hcp Cu in P63/mmc | r2SCAN | DOS near E_F (about ±0.2 eV) 0.309 states/eV per atom | average band velocity magnitude at E_F 10.40 10⁵ m/s
CoCuMo2 in P4/mmm, on the lattice of CoCuAl2 | LAK | DOS near E_F (about ±0.2 eV) 0.751 states/eV per atom | average band velocity magnitude at E_F 4.225 10⁵ m/s | spin polarization near the Fermi level -0.47 % | largest atomic spin magnetic moment 1.822 μB